We ran transition-state theory on ωB97M-V//r²SCAN+rVV10 on the reaction O-H* + MoO2Cl2 → O-MoO2Cl* + HCl at a full inhibitor layer of pyridine (bound by pyridine → pyridine*; 2.1 per nm²) on amorphous SiO2 with 4.1 OH/nm² (1.45 nm² cell, gas at 10 Pa) (remark: not checked against measurements; one patch of a glass that a learned potential made; the slab has a lower form; with estimated vibrations) and found that its log10 of the net rate per site in s⁻¹, ignoring competing reactions (250 °C) is -0.7, its log10 of the net rate per site in s⁻¹, ignoring competing reactions (400 °C) is -0.6 and its log10 of the net rate per site in s⁻¹, ignoring competing reactions (550 °C) is -0.5.

When the reaction Mo(CO)6 → Mo(CO)5* + CO at a full inhibitor layer of hexafluoroacetylacetone (enol) (bound by Hhfac + NH2* → C5HO2F6* + NH3; 1.7 per nm²), less one molecule per cell, on a-Si3N4 with 4.3 NH2/nm² and 4.3 NH/nm² (1.16 nm² cell, gas at 10 Pa) is calculated with transition-state theory on r²SCAN+rVV10 (remark: not checked against measurements; its edge-sharing tetrahedra may be unusually reactive; one patch of a glass that a learned potential made; the slab has a lower form; with estimated vibrations), the log10 of the net rate per site in s⁻¹, ignoring competing reactions (150 °C) is -11.5, the log10 of the net rate per site in s⁻¹, ignoring competing reactions (250 °C) is -9.4 and the log10 of the net rate per site in s⁻¹, ignoring competing reactions (350 °C) is -7.9.

When the reaction Ru(tmm)(CO)3 → Ru(tmm)(CO)2* + CO (Ru(tmm)(CO)3 = tricarbonyl(trimethylenemethane)ruthenium) at a full inhibitor layer of bis(dimethylamino)dimethylsilane (bound by SiMe2(NMe2)2 + H* → SiC4H12N* + C2H7N; 1.8 per nm²) on amorphous Al2O3 with 7.2 OH/nm² (1.11 nm² cell, gas at 10 Pa) is calculated with transition-state theory on HSE06-D3(BJ)//r²SCAN+rVV10 (remark: not checked against measurements; from a constrained structure, not a true saddle; one patch of a glass that a learned potential made; the slab has a lower form; with estimated vibrations), the log10 of the net rate per site in s⁻¹, ignoring competing reactions (150 °C) is -25.3, the log10 of the net rate per site in s⁻¹, ignoring competing reactions (250 °C) is -20.5 and the log10 of the net rate per site in s⁻¹, ignoring competing reactions (350 °C) is -17.3.

We ran transition-state theory on rev-vdW-DF2//r²SCAN+rVV10 on the reaction Ru(tmm)(CO)3 → C7H5O3Ru* + H* (by C-H scission; Ru(tmm)(CO)3 = tricarbonyl(trimethylenemethane)ruthenium) at a full inhibitor layer of C6H6 (bound by C6H6 → C6H6*; 2.5 per nm²) on bare Ru(0001) (1.57 nm² cell, gas at 10 Pa) (remark: not checked against measurements; an inhibitor lifts off the surface, over an unknown barrier; from a constrained structure, not a true saddle; includes a rearrangement of the surface; the inhibitors move aside, over an unknown barrier; the top may be a constrained point on the way into the layer; with estimated vibrations) and found that its log10 of the net rate per site in s⁻¹, ignoring competing reactions (150 °C) is -11.8, its log10 of the net rate per site in s⁻¹, ignoring competing reactions (250 °C) is -9.9 and its log10 of the net rate per site in s⁻¹, ignoring competing reactions (350 °C) is -8.5.

When the reaction O-H* + MoO2Cl2 → O-MoO2Cl* + HCl at a full inhibitor layer of aniline (bound by aniline + OH* → C6H6N* + H2O; 4.2 per nm²) on amorphous HfO2 with 6.7 OH/nm² (1.19 nm² cell, gas at 10 Pa) is calculated with transition-state theory on r²SCAN+rVV10 (remark: not checked against measurements; an unconfirmed saddle; one patch of a glass that a learned potential made; with estimated vibrations), the log10 of the net rate per site in s⁻¹, ignoring competing reactions (250 °C) is -2.1, the log10 of the net rate per site in s⁻¹, ignoring competing reactions (400 °C) is -2.1 and the log10 of the net rate per site in s⁻¹, ignoring competing reactions (550 °C) is -2.0.